DFT results

Ti$_{3}$VMo$_{4}$Pd$_{4}$ (No. 2) / DFT (PBEsol) / mean density of states in a window of roughly ±0.4 eV centred on E$_{F}$ 0.669 states/eV per atom / arithmetic mean of the Voigt and Reuss shear moduli 85.58 GPa / VRH Young's modulus 225.7 GPa / maximum zone-centre phonon frequency ω$_{max}$ of the modelled cell 307.5 cm-1 / energy relative to the ordered I4mm structure -1.862 meV atom⁻¹ / Poisson's ratio ν$_{H}$ in the Hill approximation 0.319
Hg$_{3}$Ag (No. 25), lattice fixed to that of Au$_{3}$Ag / HSE06 hybrid DFT / mean density of states in a window of roughly ±0.2 eV centred on E$_{F}$ 0.223 states/eV per atom
Fe$_{3}$Sn$_{2}$ (No. 166) / r2SCAN meta-GGA (remark: doubtful: it includes the strain energy of another functional's geometry) / E$_{f}$ 0.1 eV/atom
Al$_{5}$PAs$_{3}$Sb (No. 5), ordered C2 structure with 50% unlike-atom pairs / PBEsol+D3(BJ) / ΔE relative to the Imm2 ordered structure (20% unlike pairs) -3.180 meV atom⁻¹